{"formula": "K2YSbTe4", "sg": "P2/m, #10", "case": "neutral v_Y, 32-atom simulation cell, with respect to the elemental phases", "xc": "BLYP", "remark": "doubtful: it includes the strain energy of another functional's geometry", "ΔEf [eV]": 6.75}
{"formula": "SrPdP", "sg": "P-6m2, #187", "case": "neutral H_i, 24-atom simulation cell, with respect to the elemental phases", "xc": "DFT (LDA)", "remark": "doubtful: it includes the strain energy of another functional's geometry", "ΔEf [eV]": -0.11}
{"formula": "PtPd3", "sg": "I4/mmm, #139", "case": "neutral C_i, 32-atom host supercell, Pd-rich regime", "xc": "DFT (r2SCAN)", "ΔEf [eV]": 0.70}
{"formula": "CdGa2SiO6", "sg": "P-3m1, #164", "case": "neutral Cd_Ga, 40-atom simulation cell, with respect to the elemental phases", "xc": "DFT-PBEsol", "remark": "doubtful", "ΔEf [eV]": 3.87}
{"formula": "Ca2MnSbO6", "sg": "C2/m, #12", "case": "neutral v_Sb, 40-atom simulation cell, with respect to the elemental phases", "xc": "r2SCAN+rVV10", "remark": "not the ground state", "ΔEf [eV]": 5.81}
{"formula": "ZnIr2Sn2", "sg": "P-3m1, #164", "case": "neutral Ir_Zn, 30-atom simulation cell, with respect to the elemental phases", "xc": "DFT (r2SCAN)", "ΔEf [eV]": 1.47}
{"formula": "Sc4AuSe3", "sg": "P2/c, #13", "case": "neutral H_i, 32-atom simulation cell, with respect to the elemental phases", "xc": "hybrid DFT (HSE06)", "remark": "doubtful: it includes the strain energy of another functional's geometry", "ΔEf [eV]": 0.08}
{"formula": "In9GaSn2", "sg": "P4/mmm, #123", "case": "neutral Ga_In (site 3 of 4), 24-atom simulation cell, with respect to the elemental phases", "xc": "DFT-PBEsol", "ΔEf [eV]": 0.11}
{"formula": "Pb2CdSe3", "sg": "P-3m1, #164", "case": "neutral Cd_i, 24-atom simulation cell, with respect to the elemental phases", "xc": "DFT-PBEsol", "ΔEf [eV]": 2.00}
{"formula": "Hf5Ge3N", "sg": "P63/mcm, #193", "case": "neutral C_i, 36-atom simulation cell, with respect to the elemental phases", "xc": "SevenNet-l3i5 (machine-learned potential)", "ΔEf [eV]": 1.35}
{"formula": "Ga4N3As", "sg": "Pm, #6", "case": "neutral v_N (site 3 of 3), 32-atom simulation cell, with respect to the elemental phases", "xc": "DFT (r2SCAN)", "ΔEf [eV]": 1.92}
{"formula": "KTl2TaSe4", "sg": "I-42m, #121", "case": "neutral v_Se, 32-atom simulation cell, with respect to the elemental phases", "xc": "DFT-PBEsol", "ΔEf [eV]": 3.90}
{"formula": "MnCo3Se4", "sg": "P-43m, #215", "case": "neutral Mn_Co, 32-atom simulation cell, with respect to the elemental phases", "xc": "PET-OMat-S (machine-learned potential)", "ΔEf [eV]": -0.01}
{"formula": "Ta3Ge2", "sg": "P4/mbm, #127", "case": "neutral v_Ta (6-fold site), 30-atom host supercell, Ge-rich regime", "xc": "DFT (r2SCAN)", "ΔEf [eV]": 0.16}
{"formula": "Mg3AuZn8", "sg": "Cm, #8", "case": "neutral Au_Zn (site 3 of 4), 36-atom simulation cell, with respect to the elemental phases", "xc": "r2SCAN-L", "remark": "doubtful: it includes the strain energy of another functional's geometry", "ΔEf [eV]": -0.60}
{"formula": "Sc8ZrN6", "sg": "R-3, #148", "case": "neutral v_Sc (6-fold site), 30-atom simulation cell, with respect to the elemental phases", "xc": "PET-MAD-S 1.6 (machine-learned potential)", "ΔEf [eV]": 3.86}